Calculated properties

Q: What does HSE06 give for a substitutional As impurity paired with a substitutional Zn impurity in diamond cubic elemental silicon (charge +1, spin 1, about C3v symmetry, nucleus: Si with 4 Si at 2.35 to 2.37 Å, 3.86 Å from the atom with the most spin, mean of 6 alike) (remark: the ground state is unsure; probably depends on the cell's size)?
A: The Voronoi spin population of the atom is 0.037 electrons, the integrated p spin density inside the atomic PAW sphere is 0.014 electrons and the d contribution to the site's PAW-sphere spin magnetisation is 0.003 electrons.